r2SCAN+rVV10 run on F7In3Se (P3m1, no. 156) finished: specific heat at constant volume at 298 K = 0.431 J/g·K